We ran GGA-PBEsol on Ni5Co3Ti (space group #44) and found that its average distance between Co and its 12 nearest neighbours is 2.476 Å.